Simulation summary

Calculations on Bi substituting for Sc (14-fold site) in Sc3GeN [Cmcm] (1 in 18) with r²SCAN+SOC (remark: doubtful: it includes the strain energy of another functional's geometry) yield a substitution energy E_sub of 3.51 eV.
Calculations on Sn substituting for Al in Fe4AlSi3 [P4/mmm] (1 in 4) with MS-B86bl (remark: doubtful: it includes the strain energy of another functional's geometry) yield a substitution energy E_sub of 2.66 eV.
With r2SCAN, we obtain for Hf_Ti in TiSiC2 [Pmc2_1] (1 in 8) a substitution energy E_sub of 0.04 eV.
With SevenNet-0 (machine-learned potential), we obtain for As substituting for Te (4-fold site) in TaTe2Br2 [C2/m] (1 in 16) (remark: doubtful: it includes the strain energy of another functional's geometry) a substitution energy E_sub of 0.13 eV.
Calculations on Ta_Ti (next to 4 Cu and 4 Ru) in Ti4Ru3Cu [Pmmm] (1 in 16) with rev-vdW-DF2 (remark: doubtful: it includes the strain energy of another functional's geometry) yield a substitution energy E_sub of 0.52 eV.
Calculations on Bi_Pt in lithium hexahydridoplatinate(IV) [Fm-3m] (1 in 8) with r²SCAN+rVV10 yield a substitution energy E_sub of 7.53 eV.
With r2SCAN, we obtain for Ca_Cu (site 2 of 2) in Cu2ZnGeTe4 [I-4] (1 in 8) a substitution energy E_sub of -1.71 eV.
With SevenNet-0 (machine-learned potential), we obtain for Ga_Sn in Zr6IrSn2 [P-62m] (1 in 6) a substitution energy E_sub of 0.05 eV.
With PET-OMat-S (machine-learned potential), we obtain for As_S (site 2 of 2) in ScIn3S6 [R3] (1 in 18) a substitution energy E_sub of 1.98 eV.
Calculations on Ag substituting for Ir in Ti4MnIr [P4/mmm] (1 in 4) with PET-OMat-S (machine-learned potential) yield a substitution energy E_sub of 2.34 eV.
Calculations on Cd_In in In2Ga4As3Sb3 [P31m] (1 in 6) with HSE06 yield a substitution energy E_sub of 0.69 eV.
With PBEsol, we obtain for Ca_Ag in silver tetracyanoborate [P-43m] (1 in 4) a substitution energy E_sub of -2.51 eV.
Calculations on Pb substituting for Ag (next to 8 Ag and 4 Ga) in Ag6GaSn [P4/mmm] (1 in 24) with r²SCAN+rVV10 (remark: doubtful: it includes the strain energy of another functional's geometry) yield a substitution energy E_sub of 0.79 eV.
With SOGGA, we obtain for Fe_Ru in Sc3RuAl2 [P4/mmm] (1 in 4) a substitution energy E_sub of 0.99 eV.
Calculations on Na substituting for Nb in Nb2C [P-3m1] (1 in 18) with PET-MAD-S 1.6 (machine-learned potential) yield a substitution energy E_sub of 3.48 eV.
With BEEF-vdW, we obtain for Cu_Ni in Pt3Ni [Pmmm] (1 in 8) (remark: doubtful: it includes the strain energy of another functional's geometry) a substitution energy E_sub of -0.08 eV.
With WC, we obtain for Ta_Al (site 2 of 2) in D022 vanadium trialuminide [I4/mmm] (1 in 27) (remark: doubtful: it includes the strain energy of another functional's geometry) a substitution energy E_sub of 1.60 eV.
With r2SCAN, we obtain for Se_Te (site 2 of 2) in scandium monotelluride [P6_3/mmc] (1 in 16) a substitution energy E_sub of -0.68 eV.
Calculations on Zr_Pt in Sn3PtS3Se5 [P3m1] (1 in 4) with PET-OMat-S (machine-learned potential) (remark: doubtful: it includes the strain energy of another functional's geometry) yield a substitution energy E_sub of -2.48 eV.
With N12, we obtain for Zn_Cu in AgCu2O4 [C2/c] (1 in 8) (remark: doubtful: it includes the strain energy of another functional's geometry) a substitution energy E_sub of -0.87 eV.
Calculations on Zn substituting for Al in ZrAuAl2 [P4/mmm] (1 in 16) with PBEsol yield a substitution energy E_sub of 0.44 eV.
With PET-MAD-S 1.6 (machine-learned potential), we obtain for Sr_Ba in cubic barium disilicide (1 in 8) a substitution energy E_sub of 0.09 eV.
Calculations on In_Li in LiLa2FeO6 [R-3] (1 in 4) with vdW-DF (remark: not the ground state; doubtful: it includes the strain energy of another functional's geometry) yield a substitution energy E_sub of 1.56 eV.
Calculations on Li_Pt (site 2 of 2) in TiAl3-type VPt3 (1 in 24) with SevenNet-0 (machine-learned potential) yield a substitution energy E_sub of -0.36 eV.